Calculated properties

HSE06 predicts that a Ni(Al) center in Al₇BN₈ in Cm (ordered alloy, Wyckoff position 4b, coordinated by 4 N at an average distance of 1.90 Å) (remark: less sure for a partly filled d or f shell; a charge may not be stable; the carriers may be the host's own; the host's gap may be too narrow; this method missed its lab check) has a charge-state transition level (-3/-2) referenced to the VBM of 5.04 eV and a charge-state transition level (-3/-2) under the CBM of 0.01 eV. HSE06 predicts that O-vacancy defect near the interface of an amorphous ZrO₂ film on amorphous SiO₂ (at a depth of 2.7 Å in amorphous SiO₂ from interface 2, 2-fold coordinated by Si) (remark: one site in one model; a metastable level; not converged with the cell's size; this method missed its lab check) has a (+2/+1) charge transition level above the a-ZrO₂ VBM of 3.58 eV, a trap depth below the conduction band of amorphous ZrO₂, +2/+1 transition of 1.49 eV, a (+2/+1) charge transition level above the a-SiO₂ VBM of 4.06 eV, a trap depth below the conduction band of amorphous SiO₂, +2/+1 transition of 3.41 eV, a (+1/0) charge transition level above the a-ZrO₂ VBM of 2.39 eV and a trap depth below the conduction band of amorphous ZrO₂, +1/0 transition of 2.67 eV. r2SCAN predicts that the F-43m InP host with lead incorporated at 1.56% of the indium lattice positions (3.1×10²⁰ cm⁻³) (neutral dopant repeated periodically, cell clamped at the dopant-free r2SCAN+rVV10 lattice, SO coupling ignored) (remark: not checked against measurements) has a doping-induced valence band edge shift (aligned at the host cores) of -0.004 eV, a remaining spectral weight at the top of the valence band of 100 %, a proportion of the VBM wavefunction residing on Pb of 0.3 % and a minority-spin VBM minus majority-spin VBM of 0.010 eV. optB88-vdW//rev-vdW-DF2 predicts that the reaction AlH3(N(CH3)3)* → AlH3* + N(CH3)3* on Al-terminated Al3Ti(110) precovered with 15.0 F per nm² (A = 1.4 nm²) (remark: the same calculation in rev-vdW-DF2 missed its lab check on clean surfaces' barriers; the surface itself rearranges; counts from the reactant's rearranged layer; may include a further rebuilding of the surface) has a saddle-point energy with respect to the gaseous reactant of 0.32 eV. HISS gives a Mo(Ge) center in rutile germanium oxide in P4₂/mnm (spin-polarized, total moment 0 μB at charge state +2 and 1 μB at charge state +1) (remark: such values missed their lab check) an energy released on relaxing charge state +2 from the equilibrium geometry of charge state +1 to its own of 0.97 eV, a Huang–Rhys factor on the q = +2 potential energy surface, starting from the q = +1 structure of 23, an effective harmonic phonon energy of the q = +2 potential energy curve in the +2/+1 configuration coordinate diagram of 33 meV, an energy released on relaxing charge state +1 from the equilibrium geometry of charge state +2 to its own of 1.22 eV, a Huang–Rhys factor on the q = +1 potential energy surface, starting from the q = +2 structure of 29 and an effective harmonic phonon energy of the q = +1 potential energy curve in the +2/+1 configuration coordinate diagram of 35 meV. HSE06 on r2SCAN geometries predicts that an O atom (bonded to 2 In and 2 Zn; to 2 In and 1 Zn without the defect; 2.98 Å from the defect) at an O vacancy with one H 3.2 Å away (charge -1; as H on metal; the missing O was bonded to 1 In, 1 Ga and 2 Zn; the metals nearest to the vacant site are Ga at 1.5 Å, In at 1.9 Å, Zn at 2.2 Å, In at 3.0 Å and In at 3.6 Å) in amorphous In-Ga-Zn oxide (In:Ga:Zn = 2:1:2) (remark: such values missed their lab check; a learned potential made the glass; metals trap two of the electrons, and in HSE06 such forms are almost never as stable as charge +1) has a ¹⁷O quadrupole coupling constant (C_Q) of -2.74 MHz. RPBE//rev-vdW-DF2 gives Si₂Cl₆ adsorbed on (111)-oriented, Ni/Si-terminated NiSi after predeposition of 7.8 Ni atoms per nm² (A = 1.16 nm²) (remark: the same calculation in rev-vdW-DF2 missed its lab check on clean surfaces; an adsorbed state may be short-lived; it binds differently on the clean surface) a change in adsorption energy relative to the clean surface (positive = weaker binding) of 0.15 eV. r2SCAN predicts that Mg(Ga)-O(P) in zinc-blende gallium monophosphide (charge -2, Cs symmetry, atom: the defect's O, with 2 Ga and 1 Mg as neighbours) has a single-atom spring constant k_max along the stiffest direction with all other atoms clamped of 16.9 eV/Å², an on-site force constant along the intermediate principal axis (all other atoms fixed) of 11.8 eV/Å² and an on-site IFC (softest axis, other atoms fixed) of 2.79 eV/Å². ωB97X-D3(BJ) predicts that the product complex of the gas-phase ligand exchange Co(acac)2 + SiH2Cl2 → Co(acac)Cl + SiH2ClOC(CH3)(CHC(CH3)(O)) (quartet; acac: acetylacetonate) has a Si-O bond distance (bond that forms during the reaction) of 1.72 angstrom and a Mayer bond order for the silicon–oxygen bond established in the course of the reaction of 1.57. DD-PBE0 on HSE06 geometries gives Au(Si)-Liᵢ in c-elemental silicon (charge 0, spin 1, about C3v symmetry, nucleus: Si with 3 Si at 2.35 to 2.36 Å, 1 Au at 2.45 Å and 1 Li at 2.70 Å, 2.45 Å from the atom with the most spin, mean of 3 alike) (remark: the ground state is unsure; the isotropic part lacks core polarization) an isotropic HFCC of ²⁹Si of -46.3 MHz and a b(²⁹Si) (A∥ = a + 2b) of -13.1 MHz. HSE06 on r2SCAN geometries predicts that Mg on Si's site at the C core of the basal 30° Shockley partial in SiC in P63mc (4H polytype, Burgers vector 1/3⟨1-100⟩, line along ⟨11-20⟩, glide plane (0001), core structure: glide set, with its core atoms paired along the line, one defect per 12.3 Å of line) (remark: not checked against measurements) has a charge transition level ε(-1/-2) in the bulk, relative to the VBM of 1.15 eV. DD-PBE0 on HSE06 geometries gives Ga(Zr)-La(Zr) in monoclinic zirconium oxide in P2₁/c (charge -1, spin 1/2, about C1 symmetry, nucleus: O with 1 Ga at 1.93 Å, 1 O at 2.12 Å, 1 Zr at 2.13 Å and 1 La at 2.48 Å, 2.12 Å from the atom with the most spin) (remark: this charge is never the stable one) an isotropic hyperfine interaction with the oxygen-17 nucleus of -63.3 MHz, a ¹⁷O anisotropic hfi parameter (A∥ − a)/2 of -75.2 MHz and an atomic spin population (Voronoi partitioning) of 0.465 electrons. PBEsol ΔSCF on r2SCAN+rVV10 geometries predicts that an O atom (bonded to H and O; donating an H bond to O) of intact adsorbed H2O2 on hydroxyl-covered anatase TiO₂(001) with a terminal OH density of 4.7 × 10¹⁴ cm⁻² (adsorption density 0.78 nm⁻²) (remark: the real surface's full reconstruction is left out; less sure, as electrons probably drifted into a level that the hole pulls down) has a BE(O 1s) relative to E_vac of the surface prior to adsorption (single-line experimental calibration) of 539.23 eV and an O 1s BE shift from the substrate signal of 3.54 eV. RPBE ΔSCF on r2SCAN+rVV10 geometries gives an N atom (bonded to 2 C and Ti, and to Al of the surface; one of 2 alike) of intact adsorbed Ti(NMe2)4 on pristine aluminum (111) substrate (adsorption density 0.91 nm⁻²) (remark: not checked against measurements; partly dissociated, with a bond stretched by over 18%) a N 1s BE shift vs. N bonded to 2 C and Ti in Ti(NMe2)4(g) (adsorbate-free surface WF added) of -0.22 eV. HSE06 on r2SCAN geometries predicts that a Zn atom (bonded to 4 O; 3.78 Å from the defect) at an O vacancy (charge 0; the missing O was bonded to 2 In and 2 Zn; nearest metals In at 1.7 Å, Zn at 2.1 Å, Zn at 2.4 Å, In at 2.6 Å and Zn at 3.2 Å) in amorphous In-Zn mixed oxide with a molar In-to-Zn ratio of 1:2 (remark: such values missed their lab check; a learned potential made the glass; it may ionize in a larger cell; the sign means little, as η is near 1) has a ⁶⁷Zn C_Q of 12.1 MHz. r2SCAN gives an O atom (bonded to 3 In and 1 Zn; 3.65 Å from the defect) at an O vacancy holding one H (charge +1; as H on metal; the missing O was bonded to 1 In and 3 Zn; nearest metals In at 1.8 Å, Zn at 2.1 Å, Zn at 2.2 Å, Zn at 2.2 Å and In at 3.3 Å) in amorphous In-Zn mixed oxide with a molar In-to-Zn ratio of 1:3 (remark: such values missed their lab check; a learned potential made the glass) a ¹⁷O quadrupole coupling constant (C_Q) of -2.24 MHz and an electric field gradient asymmetry parameter of 0.22.